Computed values

| crystal | symmetry | case | functional | remark | n_defect for a 10% reduction in κ_L at room temperature [cm^-3] | n_defect for a 50% reduction in κ_L at room temperature [cm^-3] |
|---|---|---|---|---|---|---|
| zinc-blende AlP | F-43m | Ru substituting for Al (Ru_{Al}), charge +1, no free-carrier scattering | HSE06 (partly with r2SCAN force constants) + T-matrix and Boltzmann transport | the same calculation in r2SCAN missed its lab check on dopants that give free carriers; the defect's scattering is probably a little low | 5.7e+18 | 8.4e+19 |